Calculated properties

| compound | symmetry | system | functional | result |
|---|---|---|---|---|
| TaTiZnGa | I-4m2, No. 119 | - | DFT (LDA) | near-Fermi-level density of states (DOS, window half-width ≈ 0.2 eV) 0.553 states/eV per atom; avg. Fermi velocity v_F 4.323 10⁵ m/s |
| Mg3Pd2PtGa3 | P-62m | - | OFR2 | near-Fermi-level density of states (DOS, window half-width ≈ 0.2 eV) 0.402 states/eV per atom |
| NiW3B4 | Cm | - | DFT-HSE06 | near-Fermi-level density of states (DOS, window half-width ≈ 0.2 eV) 0.245 states/eV per atom |
| BaAuSi | P-6m2, No. 187 | - | DFT-PBEsol | near-Fermi-level density of states (DOS, window half-width ≈ 0.2 eV) 0.768 states/eV per atom; avg. Fermi velocity v_F 3.977 10⁵ m/s; Drude plasma energy ħω_p averaged over directions 4.386 eV; ħω_p,ab 5.257 eV; c-axis unscreened plasma energy 1.562 eV; ρ_0λ averaged over transport directions 16.07 10⁻¹⁶ Ω m² |
| InAl3P4 | I4/mmm | on the lattice of InAl3As4 | DFT-HSE06 | near-Fermi-level density of states (DOS, window half-width ≈ 0.2 eV) 0.394 states/eV per atom |
| PdB | I4/mmm, No. 139 | - | DFT-r2SCAN | near-Fermi-level density of states (DOS, window half-width ≈ 0.2 eV) 0.260 states/eV per atom; avg. Fermi velocity v_F 4.856 10⁵ m/s; Drude plasma energy ħω_p averaged over directions 3.964 eV; ħω_p,ab 4.467 eV; c-axis unscreened plasma energy 2.688 eV; ρ_0λ averaged over transport directions 19.88 10⁻¹⁶ Ω m² |
| Ti2MoVN4 | P3m1, No. 156 | on the lattice of Cr2MoVN4 | LAK | near-Fermi-level density of states (DOS, window half-width ≈ 0.2 eV) 0.622 states/eV per atom |
| CaCu2Au3 | P6/mmm, No. 191 | - | DFT-PBEsol | near-Fermi-level density of states (DOS, window half-width ≈ 0.2 eV) 0.376 states/eV per atom; isotropic shear modulus μ (Hill approximation) 45.05 GPa; Young's modulus (Voigt–Reuss–Hill average) 119.8 GPa; C11 171.5 GPa; C12 88.87 GPa; C13 83.41 GPa |
| Sc2AgGa3 | P3m1, No. 156 | - | SOGGA | near-Fermi-level density of states (DOS, window half-width ≈ 0.2 eV) 0.349 states/eV per atom |
| NbZrTa2Ge2 | I4mm, No. 107 | - | DFT-HSE06 | near-Fermi-level density of states (DOS, window half-width ≈ 0.2 eV) 0.278 states/eV per atom |
| WZrS2Se2 | P3m1, No. 156 | on the lattice of WVS2Se2 | mBEEF | near-Fermi-level density of states (DOS, window half-width ≈ 0.2 eV) 0.199 states/eV per atom |
| SrLaAg2Sn2 | P-3m1, No. 164 | on the lattice of SrLaAg2Ge2 | HISS+SOC | near-Fermi-level density of states (DOS, window half-width ≈ 0.2 eV) 0.391 states/eV per atom |